Computed values

Compound  Symmetry  System  Method  Remark  Substitution energy [eV]
AlBa₂  I4/mmm, No. 139  Pb substitutional on Al, on 1 of 9 sublattice sites  SOGGA11  doubtful: it relaxed to a cell whose proportions differ from the given one's by over 8%  -1.04
SrCuO2  Cmcm  Nb substituting for Cu, 1 in 8  PET-MAD-S 1.6 (machine-learned potential)  -  -3.83
Li₈N₂Te  I4₁md, No. 109  Bi substitutional on Te, on 1 of 4 sublattice sites  DFT (r2SCAN)  -  2.46
GeLaZr  I4/mmm, No. 139  Ga substitutional on Ge, on 1 of 10 sublattice sites  DFT (LDA)  doubtful: it includes the strain energy of another functional's geometry  0.83
Cu₃O₅Sr₂  Cmmm, No. 65  Lu substitutional on Sr, on 1 of 8 sublattice sites  BEEF-vdW  doubtful: it includes the strain energy of another functional's geometry  -1.72
UOS  P4/nmm  As substituting for S, 1 in 8  hybrid DFT (HSE06)  doubtful: it includes the strain energy of another functional's geometry  3.21
Zr3GeO8  I-42m  Sr substituting for Zr (8-fold site), 1 in 6  r²SCAN+D3(BJ)-ATM  -  7.49
InGaAl3Sb5  P1  Tl substituting for Al (site 3 of 3), 1 in 9  DFT-PBEsol  -  0.66
CuAlSTe  I212121  Ge substituting for Al, 1 in 8  hybrid DFT (HSE06)  doubtful: it includes the strain energy of another functional's geometry  2.57
Cl₃La₄NS₃  P6₃mc, No. 186  P substitutional on N, on 1 of 4 sublattice sites  DFT-PBEsol  -  3.19
LiBaBi  P63/mmc  Sn substituting for Bi, 1 in 8  PET-OMAD-S (machine-learned potential)  -  1.23
Ge₃MgRh₄Sr₂  C222, No. 21  Ga substitutional on Ge (4-fold site), on 1 of 9 sublattice sites  PET-OMat-S (machine-learned potential)  -  0.07